r2SCAN meta-GGA predicts that Ni50B35Ta15 glass (remark: a learned potential made the glass) has a dens. of 10.06 g cm⁻³, an average number of nearest neighbors per atom of 11.5, a mean nearest-neighbour bond distance of 2.388 angstrom and an energy of formation ΔEf of -0.229 eV per atom.